PBEsol predicts that a (110) film of Zr2PdZn (about 10 Å thick, with Pt for the outermost Pd) has a mean nearest-neighbor separation of 2.789 Å, a thickness between the outermost atoms of 7.624 Å and a separation between a replacement atom and the closest atom in the rest of the thin film of 2.708 Å.